{"compound": "4H-SiC", "space_group": "P6₃mc, No. 186", "system": "C(Si)–Cl(C), C_h–Si_k site pair, total magnetization 1 μ_B (q = 0) and 0 μ_B (q = -1)", "method": "DFT-r2SCAN", "remark": "the same atoms are lower as another defect; depends on the cell's size; such values missed their lab check", "relaxation energy (charge 0, from the geometry of charge -1) [eV]": 0.53, "Huang Rhys factor (charge 0, from the geometry of charge -1)": 8.6, "effective phonon energy (charge 0, along the 0/-1 configuration coordinate) [meV]": 56, "relaxation energy (charge -1, from the geometry of charge 0) [eV]": 0.40, "Huang Rhys factor (charge -1, from the geometry of charge 0)": 6.2, "effective phonon energy (charge -1, along the 0/-1 configuration coordinate) [meV]": 57}
{"compound": "H₃O⁺-assisted cleavage of the In–N bond by HF in water for the In(NH₂)₂(NH₃)-NHIn(NH₂)₂(NH₃) cluster model of InN", "system": "pathway with the new ligand coordinating to the metal first, 3 additional explicit waters, preformed etchant complex at 1 mol/L", "method": "ωB97M-V/SMD//B3LYP-D4", "remark": "this method missed its lab check; includes the metal's uptake of water; the metal may hold too few waters; forms with a further bridge, which can be much lower, were left out", "Gibbs energy of the reactant complex relative to the separated reactants (25 °C) [kJ/mol]": -410.6, "Gibbs energy of the first transition state relative to the separated reactants (In-F forms, 25 °C) [kJ/mol]": -378.6, "Gibbs energy of the intermediate relative to the separated reactants (with the bond whole and a new group other than water on the metal, 25 °C) [kJ/mol]": -431.6, "Gibbs energy of the second transition state relative to the separated reactants (In-N breaks, 25 °C) [kJ/mol]": -346.0, "Gibbs energy of the product complex relative to the separated reactants (25 °C) [kJ/mol]": -425.3}
{"compound": "SnS₂-supported ZrSSe layer (Se-Zr-S upward) in AbC CaB registry", "system": "sites labeled bottom to top, uppercase for anions and lowercase for cations, strained to the same lattice parameter", "method": "HSE06-D3(BJ) on r²SCAN+rVV10 geometries", "remark": "not checked against measurements; sensitive to the layer spacing, which this method didn't relax", "energy relative to AbC AbC stacking [meV per unit cell]": 130.32}
{"compound": "splitting of CoH(PF₃)₄* into CoH(PF₃)₃* + PF₃* on the mixed cobalt/silicon-terminated CoSi₂(110) surface", "method": "rev-vdW-DF2", "Co-P distance in the transition state (breaking bond) [Å]": 3.48, "magnitude of the transition state's imaginary frequency (rigid slab) [cm-1]": 50, "net Bader charge on the adsorbate in the transition state [e]": -0.28, "zero-point correction to the forward barrier [eV]": -0.10}
{"compound": "bare α-quartz SiO2(0001), closed by siloxane bridges", "system": "one impact of a neutral 25 eV Kr atom, incident along the normal, aimed at a point 0.1 Å from the highest Si atom, on a line that passes 1.57 Å from O at the top and 1.51 Å from O 0.1 Å below the top, slab at 0 K, at the moment of the greatest force on the projectile", "method": "RPBE on r²SCAN geometries", "remark": "not checked against measurements; one trajectory, not a mean", "potential energy (relative to the slab at rest and the projectile far away) [eV]": 13.99}
{"compound": "galena (PbS)", "space_group": "Fm-3m", "system": "Re on Pb's site, with the pure elements as reservoirs", "method": "r²SCAN+rVV10 with HSE06 band edges", "remark": "not checked against measurements", "formation energy with Fermi level in mid gap [eV]": 2.40, "most stable charge with Fermi level in mid gap [e]": 2}
{"compound": "non-crystalline Ga-Zn oxide of metal composition Ga:Zn = 1:5", "system": "Zn atom (bonded to 4 O; 2.46 Å from the defect) at interstitial H (charge +1; as a hydroxyl; nearest metals Zn at 2.5 Å, Zn at 2.5 Å, Ga at 2.7 Å, Zn at 2.9 Å and Zn at 3.3 Å)", "method": "DFT-r2SCAN", "remark": "not checked against measurements; a learned potential made the glass; without the cell's charged background, about 0.2 eV higher per unit of positive charge; with the core hole its sign may differ", "initial-state Zn 1s binding-energy shift (relative to its element's mean in the defect-free film) [eV]": 0.50, "initial-state Zn 1s binding-energy shift (relative to the same atom without the defect) [eV]": 0.33}
{"compound": "clean (0001) surface of β-Si₃N₄", "system": "N atom (in C6H18N3Ti; bonded to 2 C and Ti) of reacted Ti(NMe2)4 (split into C6H18N3Ti (on N and Si) and C2H6N (on Si)), surface concentration Γ = 0.67 nm⁻²", "method": "r²SCAN ΔSCF on r²SCAN+rVV10 geometries", "remark": "not checked against measurements; the surface is metastable, as it has a lower form; other products may be lower", "core-level N 1s binding-energy shift (relative to N bonded to 2 C and Ti in gaseous Ti(NMe2)4) [eV]": 0.55, "initial-state part of the N 1s shift (relative to N bonded to 2 C and Ti in gaseous Ti(NMe2)4) [eV]": 1.90, "final-state (screening) part of the N 1s shift (relative to N bonded to 2 C and Ti in gaseous Ti(NMe2)4) [eV]": -1.35}
{"compound": "near-interface Ga-O bond (regular, non-defective) in SiO₂ on polar-face GaN", "system": "0.0 Å into the GaN from interface 1, the Ga face, (0001), of GaN against SiO2, total charge 0, reaction: Ga-O + H2O → Ga-OH + H-O", "method": "RPBE", "remark": "one path at one site in one model; the end is hardly a minimum; not checked against measurements", "energy of the final state relative to the neutral site alone and H2O in the gas [eV]": -0.62}
{"compound": "hafnium interstitial in amorphous Ta₅₀C₂₅N₂₅", "system": "inserted into the largest voids, then relaxed, average over sites", "method": "RPBE on r²SCAN geometries", "remark": "the same calculation in r2SCAN missed its lab check; a learned potential made the glass; some hops end in hardly any well; single hops understate the barrier to diffusion", "barrier of the easiest single hop [eV]": 2.32, "solution energy at the easiest hop's saddle (against bulk Hf) [eV]": 1.45}
{"compound": "bare, unpassivated (101̄0) AlN", "system": "C atom (in C4H10AlO; bonded to H, O and 2 C) of reacted AlMe2(OiPr) (split into C4H10AlO (on Al and N) and CH3 (on Al)), surface concentration Γ = 0.59 nm⁻²", "method": "r²SCAN+rVV10", "remark": "other products may be lower", "bond length C-H [Å]": 1.09, "bond length C-O [Å]": 1.47, "shortest bond length C-C [Å]": 1.51, "longest bond length C-C [Å]": 1.52, "height above the adsorbate-free surface's top heavy atom [Å]": 2.9}
{"compound": "hydrogenated amorphous silicon carbide (SiC:H) with 42% H (modelled as Si40C44H60)", "system": "reaction Si-CH3 + HBr → Si-Br + CH4 of one molecule with one Si-CH3 bond, at the bond with the lowest transition state found", "method": "rev-vdW-DF2 on r²SCAN+rVV10 geometries", "remark": "barely checked against measurements; the glass is a bond-switching model; probably about 0.2 eV too low, to judge by coupled cluster on molecules; a higher saddle may lie on the way", "activation barrier (from the molecule's lowest state beside the bond) [eV]": 0.66}
{"compound": "beta-Ga2O3", "space_group": "C2/m", "system": "Mo on Ga's site, on the Ga site with 6 O neighbours at a mean 2.00 Å, net spin 1 μB at charge +2 and 2 μB at charge +1", "method": "DD-r²SCAN", "remark": "the carrier changes its orbital on the way; the host also self-traps holes; such barriers missed their lab check, and real ones can be far lower", "classical capture barrier from the configuration-coordinate curves (hole capture at charge +1) [eV]": 0.58, "Marcus capture barrier (hole capture at charge +1) [eV]": 0.48}
{"compound": "O-precovered Ru(0001) (0.25 ML, hcp sites, 2×2)", "system": "C atom (in CH3; bonded to 3 H, and to Ru of the surface) of reacted ZnMe2 (split into CH3Zn (on Ru) and CH3 (on Ru)), surface concentration Γ = 0.99 nm⁻²", "method": "RPBE ΔSCF on r²SCAN+rVV10 geometries", "remark": "not checked against measurements; other products may be lower", "core-level C 1s binding-energy shift (relative to C bonded to 3 H and Zn in gaseous ZnMe2, after adding the adsorbate-free surface's work function) [eV]": -2.09}
{"compound": "monoclinic ZrO₂", "space_group": "P2₁/c, No. 14", "system": "point defect Os(Zr), charge +1, spin 3/2, about C1 symmetry, nucleus: O with 1 Os at 2.04 Å and 3 Zr at 2.23 to 2.52 Å, 2.04 Å from the atom with the most spin", "method": "r²SCAN on HSE06 geometries", "remark": "in a test radical the isotropic part was over 25% off the all-electron value", "isotropic ¹⁷O hyperfine coupling a [MHz]": -6.44, "axial ¹⁷O hyperfine coupling b (A∥ = a + 2b) [MHz]": 3.15}
{"compound": "third transition state in the aqueous cleavage of the Si-O bond of Si(OH)2F-OH by HF with HCl", "system": "3 further explicit waters, etchant at 1 mol/L, its parts already together, associative path; at this point: Si-O breaks", "method": "B3LYP-D4/C-PCM", "Si-O distance (bond to the leaving group) [Å]": 2.185, "magnitude of the imaginary frequency [cm-1]": 125}
{"compound": "gas-phase abstraction reaction of InCl₃ with GeH₃ to give InCl₂ and GeH₃Cl", "method": "transition-state theory with Eckart tunneling on ωB97M-V//ωB97X-D3(BJ)", "remark": "overstated, as the saddle lies below the reactants", "log10 of the reaction probability per collision (100 °C, high-pressure limit)": -3.5, "log10 of the reaction probability per collision (200 °C, high-pressure limit)": -3.6, "log10 of the reaction probability per collision (300 °C, high-pressure limit)": -3.6, "log10 of the reaction probability per collision (400 °C, high-pressure limit)": -3.6}
{"compound": "amorphous phase of In-Ga-Zn-O with 10:1:1 cation stoichiometry", "system": "O atom (bonded to 2 In and 2 Zn; 3.00 Å from the defect) at interstitial H (charge -1; as a hydroxyl; nearest metals In at 2.7 Å, In at 2.8 Å, Zn at 2.9 Å, In at 3.2 Å and In at 3.3 Å)", "method": "DFT-r2SCAN", "remark": "not checked against measurements; a learned potential made the glass; it may ionize in a larger cell; metals trap two of the electrons, and in HSE06 such forms are almost never as stable as charge +1; without the cell's charged background, about 0.2 eV higher per unit of positive charge; with the core hole its sign may differ", "initial-state O 1s binding-energy shift (relative to its element's mean in the defect-free film) [eV]": -0.16, "initial-state O 1s binding-energy shift (relative to the same atom without the defect) [eV]": -0.13}
{"compound": "non-crystalline In-Ga oxide of metal composition In:Ga = 1:2", "system": "Ga atom (bonded to 5 O; 3.30 Å from the defect) at an O vacancy (charge +2; the missing O was bonded to 2 In and 1 Ga; nearest metals In at 2.1 Å, Ga at 2.2 Å, In at 2.5 Å, In at 2.9 Å and In at 3.1 Å)", "method": "LAK on r²SCAN geometries", "remark": "such values missed their lab check; a learned potential made the glass; includes a lasting rearrangement of the glass", "quadrupole coupling C_Q of ⁷¹Ga [MHz]": 20.3}
{"compound": "amorphous phase of In-Ga-Zn-O with 2:3:1 cation stoichiometry", "system": "O atom (bonded to 2 Ga and 1 Zn at 1.82 to 1.99 Å), melt-quench model no. 5, without defects", "method": "DFT-r2SCAN", "remark": "such values missed their lab check; a learned potential made the glass", "quadrupole coupling C_Q of ¹⁷O [MHz]": 5.59, "field-gradient asymmetry η": 0.36}
{"compound": "gaseous Ge(GeH3)Cl3", "system": "name: trichloro(germyl)germane", "method": "binary-encounter-Bethe (BEB) theory on G0W0 levels//ωB97X-D3(BJ)", "remark": "this method missed its lab check", "peak total electron-impact ionization cross section [Å²]": 18.0}
{"compound": "gas-phase reaction C6H5NH2 + SiCl(OSiH3)3 → HCl + Si(OSiH3)3(NHC6H5)", "system": "second reactant: a molecular model of a chloride; surface modeled: silica", "method": "transition-state theory with Eckart tunneling on PBE0-D3(BJ)//ωB97X-D3(BJ)", "remark": "not checked against measurements", "log10 of the rate constant in cm³ molecule⁻¹ s⁻¹ (100 °C, high-pressure limit)": -23.3, "log10 of the rate constant in cm³ molecule⁻¹ s⁻¹ (200 °C, high-pressure limit)": -22.0, "log10 of the rate constant in cm³ molecule⁻¹ s⁻¹ (300 °C, high-pressure limit)": -21.1, "log10 of the rate constant in cm³ molecule⁻¹ s⁻¹ (400 °C, high-pressure limit)": -20.5}
{"compound": "Mg-doped GaP (F-43m, 6.25% of Ga sites substituted, 1.5×10²¹ cm⁻³)", "system": "periodic dopants in the neutral charge state, lattice vectors of the r2SCAN-relaxed undoped host, spin-orbit effects omitted", "method": "LAK on r²SCAN geometries", "remark": "not checked against measurements", "Fermi level below the valence band edge (undoped host with as many holes in rigid bands) [eV]": 0.324, "density of states at the Fermi level (undoped host with as many holes in rigid bands) [per eV per cm³]": 7.6e+21}
{"compound": "rocksalt CaO with 4 Ca replaced by Zn in a supercell of 16 formula units", "system": "space group P1, single quasi-random configuration, relaxed stress-free cell, referred to pseudocubic axes a ≤ b ≤ c", "method": "PBEsol on r²SCAN+rVV10 geometries", "remark": "not checked against measurements; functionals give different space groups", "mean Born effective charge of Ca along a [e]": 2.41, "mean Born effective charge of Ca along b [e]": 2.40, "mean Born effective charge of Ca along c [e]": 2.38, "mean Born effective charge of Zn along a [e]": 2.33, "mean Born effective charge of Zn along b [e]": 2.33, "mean Born effective charge of Zn along c [e]": 2.29}
{"compound": "amorphous In2O3", "system": "In atom (bonded to 5 O; 3.18 Å from the defect) at interstitial H (charge -1; as a hydroxyl; nearest metals In at 2.6 Å, In at 2.7 Å, In at 2.9 Å, In at 3.2 Å and In at 3.2 Å)", "method": "LAK on r²SCAN geometries", "remark": "such values missed their lab check, which had only other elements; a learned potential made the glass; metals trap two of the electrons, and in HSE06 such forms are almost never as stable as charge +1; includes a lasting rearrangement of the glass", "quadrupole coupling C_Q of ¹¹⁵In [MHz]": 107}
{"compound": "solution-phase equilibrium H₃SiO₄⁻ + [Co(H₃SiO₄)(H₂O)₅]²⁺ ⇌ [Co(H₃SiO₄)₂(H₂O)₄]⁺ + H₂O (solvent: water)", "system": "ligand, in any protonation state: silicate", "method": "ωB97M-V/SMD//B3LYP-D4 with no outer waters", "remark": "this method missed its lab check; the method's mean absolute error on like measurements is 9.3 log units", "log10 of the binding constant at 25 °C": 17.1, "standard Gibbs energy of reaction at 25 °C [kJ/mol]": -97.9}
{"compound": "diffusion of the pair of substitutional Cl and a vacancy on Ni sites along the Σ5 (210)[001] symmetric tilt grain boundary in CsCl-type NiAl", "method": "DFT-r2SCAN", "remark": "not checked against measurements", "segregation energy from the same defect in bulk NiAl (negative if bound) [eV]": -1.79}
{"compound": "AlV₂C", "space_group": "P6₃/mmc, No. 194", "system": "MAX-phase structure under uniaxial tensile stress along [21̄1̄0], lateral and shear stresses relaxed to zero", "method": "DFT-r2SCAN", "remark": "run without spin, though a magnetic state lies lower at the highest stress", "volume change (at 1% tensile strain) [%]": 0.6, "volume change (at 2.5% tensile strain) [%]": 1.4, "volume change (at 5% tensile strain) [%]": 2.7, "volume change (at 7.5% tensile strain) [%]": 4.0, "volume change (at 10% tensile strain) [%]": 5.3, "volume change (at 12.5% tensile strain) [%]": 6.5}
{"compound": "N substituting for O near the a-SiO₂/a-InGaZnO₄ interface", "system": "5.5 Å into the amorphous SiO2 from interface 1, at a site bonded to 2 Si, Fermi level at the VBM of amorphous InGaZnO4, against N2 molecules and O2 molecules", "method": "HISS", "remark": "one site in one model; includes a wider rearrangement of the stack; not converged with the cell's size; an unsure charge correction; not checked against measurements", "formation energy (charge +5) [eV]": -0.94, "formation energy (charge +4) [eV]": -0.24, "formation energy (charge +3) [eV]": 0.35}
{"compound": "(111) face of bare iridium", "system": "ordered monolayer of the carboxylic acid C11H5F17O2 (R-COOH → RCOO* + ½ H2, R = 1H,1H,2H,2H-perfluorodecyl)", "method": "optB88-vdW on rev-vdW-DF2 geometries", "remark": "not checked against measurements; a thicker slab probably binds a little more strongly; a small difference, which magnifies errors", "reaction energy per added molecule (on going from 2.24 to 2.62 per nm², negative if favourable) [eV]": -2.7, "reaction energy per added molecule (on going from 2.62 to 3.14 per nm², negative if favourable) [eV]": -2.2}
{"compound": "initially bare cubic TaN(100), then modified (added O: 5.2 per nm²)", "system": "recoil ejection of O from the surface, kick along the outward normal to the O atom, which has 2 O-Ta bonds to the surface and is outermost, 0.77 nm² cell at 0 K", "method": "r²SCAN molecular dynamics", "remark": "not checked against measurements; r2SCAN probably overstates the slab's magnetism", "outward kinetic energy left to the O once it has escaped (estimated after a recoil of 8.864 eV) [eV]": 0.31, "outward kinetic energy left to the O once it has escaped (estimated after a recoil of 11.58 eV) [eV]": 3.17}
{"compound": "reactant complex of the gas-phase reaction Ti(N(CH3)2)4 + SiH3NHSiH3 → Ti(N(SiH3)2)(N(CH3)2)3 + HN(CH3)2", "system": "singlet; second reactant: a molecular model of an imide bridge; surface modeled: silicon nitride", "method": "PBE0-D3(BJ)//ωB97X-D3(BJ)", "remark": "not checked against measurements", "enthalpy at 298 K relative to the separated reactants [kJ/mol]": -33.0}